{"compound": "Sr3BeN2O", "space_group": "P4/mmm", "method": "r2SCAN", "unit cell dimension a [Å]": 3.771, "unit-cell edge length c [Å]": 8.460, "volumetric mass density [g cm⁻³]": 4.360, "average nearest-neighbor distance [Å]": 2.094}
{"compound": "FrKI2", "space_group": "R-3m", "system": "under biaxial strain of -1.5% in the (0001) plane", "method": "r2SCAN", "V/N [A^3/atom]": 52.2}